Computed values

According to optB88-vdW//PBE0-D3(BJ), the gas-phase reaction HN(CH3)2 → CH3NCH2 + H2 (remark: not checked against measurements) has a reaction enthalpy at 298 K of 82.4 kJ/mol.

At the ωB97M-V//ωB97X-D3(BJ) level, RhF6 + SiH3 → RhF5 + SiH3F (abstraction, gas phase) (remark: this method missed its lab check on transition metals' reaction enthalpies) shows a reaction enthalpy at 298 K of -481.8 kJ/mol, a Gibbs energy of reaction at 100 °C and 1 bar of -491.8 kJ/mol, a Gibbs energy of reaction at 200 °C and 1 bar of -494.1 kJ/mol, a Gibbs energy of reaction at 300 °C and 1 bar of -496.3 kJ/mol and a Gibbs energy of reaction at 400 °C and 1 bar of -498.4 kJ/mol.